Nb6NiGa (space group Pm-3) | DFT (PBEsol) | ν_H 0.320 | longitudinal acoustic velocity (polycrystalline average) 5.744 km/s | speed of sound (shear waves, polycrystal) 2.955 km/s | Debye temperature from elastic constants 388.4 K
CoNi7 (space group Cmmm) | DFT (PBEsol) (remark: doubtful: it relaxed to a cell whose proportions differ from the given one's by over 8%) | ν_H 0.289 | longitudinal acoustic velocity (polycrystalline average) 6.385 km/s | speed of sound (shear waves, polycrystal) 3.479 km/s | Debye temperature from elastic constants 529.4 K
TiOs2Ge (space group Fm-3m) | DFT (PBEsol) | ν_H 0.305 | longitudinal acoustic velocity (polycrystalline average) 5.477 km/s | speed of sound (shear waves, polycrystal) 2.901 km/s | Debye temperature from elastic constants 400.1 K
K2LaRuO6 (space group Fm-3m) | DFT (PBEsol) | ν_H 0.326 | longitudinal acoustic velocity (polycrystalline average) 6.188 km/s | speed of sound (shear waves, polycrystal) 3.145 km/s | Debye temperature from elastic constants 424.7 K
BaY3Pd (space group Pm-3m) | DFT (r2SCAN) | ν_H 0.290 | longitudinal acoustic velocity (polycrystalline average) 3.856 km/s | speed of sound (shear waves, polycrystal) 2.095 km/s | Debye temperature from elastic constants 211.9 K
Pb3SnO (space group Pm-3m) | hybrid DFT (HSE06) | ν_H 0.333 | longitudinal acoustic velocity (polycrystalline average) 3.016 km/s | speed of sound (shear waves, polycrystal) 1.508 km/s | Debye temperature from elastic constants 171.2 K
Fr2NaInF6 (space group Fm-3m) | DFT (PBEsol) | ν_H 0.288 | longitudinal acoustic velocity (polycrystalline average) 3.112 km/s | speed of sound (shear waves, polycrystal) 1.699 km/s | Debye temperature from elastic constants 214.8 K
BaPb3F8 (space group Pm-3m) | PBE0-1/3+SOC | ν_H 0.340 | longitudinal acoustic velocity (polycrystalline average) 3.841 km/s | speed of sound (shear waves, polycrystal) 1.893 km/s | Debye temperature from elastic constants 241.8 K
Na3TeO4Cl (space group P-43m) | DFT (PBEsol) | ν_H 0.394 | longitudinal acoustic velocity (polycrystalline average) 3.793 km/s | speed of sound (shear waves, polycrystal) 1.585 km/s | Debye temperature from elastic constants 204.8 K
Ti2CuPd5 (space group I4/mmm) | DFT (PBEsol) | ν_H 0.323 | longitudinal acoustic velocity (polycrystalline average) 5.468 km/s | speed of sound (shear waves, polycrystal) 2.797 km/s | Debye temperature from elastic constants 385.3 K
Ba3BiO (space group Pm-3m) | DFT (r2SCAN) | ν_H 0.261 | longitudinal acoustic velocity (polycrystalline average) 3.308 km/s | speed of sound (shear waves, polycrystal) 1.881 km/s | Debye temperature from elastic constants 195.6 K
V3SnN (space group Pm-3m) | DFT (PBEsol) | ν_H 0.314 | longitudinal acoustic velocity (polycrystalline average) 6.740 km/s | speed of sound (shear waves, polycrystal) 3.509 km/s | Debye temperature from elastic constants 501.8 K
PtPdAgIn (space group Pmmm) | DFT (PBEsol) | ν_H 0.335 | longitudinal acoustic velocity (polycrystalline average) 4.331 km/s | speed of sound (shear waves, polycrystal) 2.155 km/s | Debye temperature from elastic constants 284.3 K
ordered Na0.5Li0.5NiO2 (space group P-1) | DFT (PBEsol) | ν_H 0.277 | longitudinal acoustic velocity (polycrystalline average) 6.623 km/s | speed of sound (shear waves, polycrystal) 3.676 km/s | Debye temperature from elastic constants 583.1 K
HfTi3CN3 (space group Pm-3m) | hybrid DFT (HSE06) | ν_H 0.225 | longitudinal acoustic velocity (polycrystalline average) 8.505 km/s | speed of sound (shear waves, polycrystal) 5.068 km/s | Debye temperature from elastic constants 772.4 K
BaCaAuAg (space group Amm2) | DFT (PBEsol) | ν_H 0.310 | longitudinal acoustic velocity (polycrystalline average) 2.863 km/s | speed of sound (shear waves, polycrystal) 1.501 km/s | Debye temperature from elastic constants 162.4 K
AlVO4 (space group F-43m) | DFT (PBEsol) | ν_H 0.395 | longitudinal acoustic velocity (polycrystalline average) 8.370 km/s | speed of sound (shear waves, polycrystal) 3.494 km/s | Debye temperature from elastic constants 425.8 K
ScNbRh4 (space group F-43m) | hybrid DFT (HSE06) | ν_H 0.316 | longitudinal acoustic velocity (polycrystalline average) 6.019 km/s | speed of sound (shear waves, polycrystal) 3.121 km/s | Debye temperature from elastic constants 416.2 K
K2NaRhF6 (space group Fm-3m) | DFT (PBEsol) | ν_H 0.284 | longitudinal acoustic velocity (polycrystalline average) 4.706 km/s | speed of sound (shear waves, polycrystal) 2.584 km/s | Debye temperature from elastic constants 351.5 K
BaSr3Pd (space group Pm-3m) | DFT (PBEsol) | ν_H 0.267 | longitudinal acoustic velocity (polycrystalline average) 3.034 km/s | speed of sound (shear waves, polycrystal) 1.710 km/s | Debye temperature from elastic constants 160.6 K
Ba2LuFeO6 (space group Fm-3m) | DFT (PBEsol) (remark: not the ground state) | ν_H 0.259 | longitudinal acoustic velocity (polycrystalline average) 5.984 km/s | speed of sound (shear waves, polycrystal) 3.412 km/s | Debye temperature from elastic constants 478.9 K
Zr2ZnIn (space group Pmmm) | DFT (PBEsol) | ν_H 0.314 | longitudinal acoustic velocity (polycrystalline average) 4.670 km/s | speed of sound (shear waves, polycrystal) 2.430 km/s | Debye temperature from elastic constants 300.6 K
ZrRuFeSn (space group F-43m) | HSEsol | ν_H 0.244 | longitudinal acoustic velocity (polycrystalline average) 6.258 km/s | speed of sound (shear waves, polycrystal) 3.640 km/s | Debye temperature from elastic constants 483.5 K
RaSrMgMoO6 (space group F-43m) | DFT (PBEsol) | ν_H 0.257 | longitudinal acoustic velocity (polycrystalline average) 5.900 km/s | speed of sound (shear waves, polycrystal) 3.374 km/s | Debye temperature from elastic constants 475.2 K